Calculations on Hf0.5Zr0.5O2 in the tetragonal P42/nmc structure with Ba replacing 3.12% of the cations, charge-balanced by vacancies on 1.56% of the O sites (clamped to the polar phase's (111) plane at +3% biaxial strain, in its own lowest orientation, one quasi-random Zr16Hf15BaO63 cell) with r2SCAN+rVV10 (remark: the tetragonal cell is distorted, and is tetragonal only on average) yield a mean Born charge of barium of 2.79 e, a mean Born charge of hafnium of 5.23 e, a mean Born charge of zirconium of 5.31 e and a mean Born charge of oxygen of -2.64 e.
With r2SCAN+rVV10, we obtain for tetragonal (P42/nmc) Hf0.5Zr0.5O2 with Ba on 9.38% of the cation sites and compensating vacancies on 4.69% of the O sites (stress-free, one quasi-random Zr15Hf14Ba3O61 cell) (remark: the tetragonal cell is distorted, and is tetragonal only on average) a mean Born charge of barium of 2.84 e, a mean Born charge of hafnium of 5.22 e, a mean Born charge of zirconium of 5.35 e and a mean Born charge of oxygen of -2.65 e.
Calculations on Ba-doped polar orthorhombic ZrO2 (Pca2₁) with Ba on 3.12% of cation sites and charge-compensating vacancies on 1.56% of O sites ((001) film at +3% biaxial strain, one quasi-random Zr31BaO63 cell) with r2SCAN+rVV10 yield a mean Born charge of barium of 2.83 e, a mean Born charge of zirconium of 5.35 e and a mean Born charge of oxygen of -2.68 e.